| Compound | Symmetry | System | Method | Remark | Result |
|---|---|---|---|---|---|
| 2H-WSe2 | - | interstitial hydrogen (H_i) | DD-RSH-CAM | not checked against measurements | PL band width W(300 K) for hole capture by the 0 state 0.30 eV |
| cubic Y2O3 | Ia-3 | Sn on Y's site, on the 8a site with 6 O neighbours at a mean 2.28 Å | DD-RSH-CAM | a charge may not be stable; the carriers may be the host's own; this method missed its lab check on levels | PL band width W(300 K) for hole capture by the -2 state 0.70 eV |
| tetragonal PbTiO3 | P4mm | interstitial ruthenium (Ru_i) | DD-RSH-CAM | a lower state may be missing; this method missed its lab check on levels | emission bandwidth at 300 K for electron capture by a center of charge +2 0.46 eV |
| B-Ta2O5 | C2/c | Mn on Ta's site | HSE06 hybrid DFT | this method missed its lab check on levels | PL band width W(300 K) for hole capture by the -2 state 0.74 eV |
| sinoite (Si2ON2) | - | substitutional boron on the oxygen site (BO) | HSE06 hybrid DFT | - | PL band width W(300 K) for hole capture by the -1 state 0.66 eV |
| tetragonal BaTiO3 | P4mm | Co on Ba's site | DD-RSH-CAM | the perfect host is probably unstable at 0 K; this method missed its lab check on levels | emission bandwidth at 300 K for electron capture by a center of charge +1 0.74 eV |
| MgO | - | substitutional iron on the magnesium site (FeMg) | DD-RSH-CAM | this method missed its lab check on levels | PL band width W(300 K) for hole capture by the 0 state 0.80 eV |
| CuAu-ordered GaAlAs2 | P-4m2 | substitutional platinum on the gallium site (PtGa), ordered alloy | HSE06 hybrid DFT | - | emission bandwidth at 300 K for electron capture by a center of charge 0 0.21 eV |
| MgAl2O4 spinel | Fd-3m | B on O's site | HSE06 hybrid DFT | - | PL band width W(300 K) for hole capture by the +2 state 0.95 eV |
| alpha-Ga2O3 | - | substitutional gadolinium on the gallium site (GdGa) | DD-RSH-CAM | - | emission bandwidth at 300 K for electron capture by a center of charge +1 0.79 eV |
| GaN | - | substitutional manganese on the gallium site (MnGa) | HSE06 hybrid DFT | this method missed its lab check on levels | emission bandwidth at 300 K for electron capture by a center of charge 0 0.57 eV |
| HfZrO4 | Cmmm | substitutional fluorine on the oxygen site (FO), Wyckoff site 4g with 1 Hf and 2 Zr neighbors at an average distance of 2.10 Å | HSE06 hybrid DFT | a lower state may be missing; a charge may not be stable; this method missed its lab check on levels | PL band width W(300 K) for hole capture by the 0 state 0.68 eV |
| h-BN | P63/mmc | interstitial Fe | DD-RSH-CAM | a lower state may be missing; this method missed its lab check on levels | emission bandwidth at 300 K for electron capture by a center of charge +2 0.59 eV |
| 3C-SiC | - | interstitial arsenic (As_i) | DD-RSH-CAM | a lower state may be missing; a less sure level; the guest may have taken a host atom's site; this method missed its lab check on levels | PL band width W(300 K) for hole capture by the +1 state 0.53 eV |
| HfSiO4 | I41/amd | interstitial W | DD-RSH-CAM | a lower state may be missing; this method missed its lab check on levels | emission bandwidth at 300 K for electron capture by a center of charge +3 0.70 eV |
| Al7BN8 | Cm | substitutional hydrogen on the nitrogen site (HN), ordered alloy, substitution at a 2a site surrounded by 1 boron and 3 aluminum atoms, on average 1.83 Å away | DD-RSH-CAM | a charge may not be stable; the carriers may be the host's own | PL band width W(300 K) for hole capture by the -1 state 0.64 eV |